- CdPbO3 (Pnma): DFT (r2SCAN) r2SCAN gap without the coupling 0.17 eV